1. HfTiGe$_{2}$Si$_{2}$(110) (F222), film thickness 8.6 Å: PBEsol surface energy 2.1 J/m2
2. W$_{2}$MoSi$_{6}$(001) (C222), film thickness 13.2 Å: PET-OMAD-S (machine-learned potential) surface energy 1.9 J/m2
3. MgCdSe$_{2}$(11-20) (P3m1), film thickness 6.5 Å: PET-MAD-S 1.6 (machine-learned potential) surface energy 0.4 J/m2
4. zinc-blende GaAs (F-43m), (110) surface, 8.2 Å film: MS2 (remark: doubtful: it includes the strain energy of another functional's geometry) surface energy 0.7 J/m2; vs measured: surface energy 0.76 J/m² ((110) face, fracture surface energy)
5. GeSi$_{2}$C$_{2}$Sn(100) (Imm2), film thickness 6.2 Å: PET-OMat-S (machine-learned potential) surface energy 1.4 J/m2
6. NbN (I41md), (110) surface, 7.2 Å film: PBE surface energy 2.7 J/m2
7. NbMoN$_{2}$(11-20) (P3m1), film thickness 7.3 Å: r2SCAN surface energy 2.7 J/m2
8. HfO2 (P42/nmc), (100) surface, 8.8 Å film: LDA surface energy 1.9 J/m2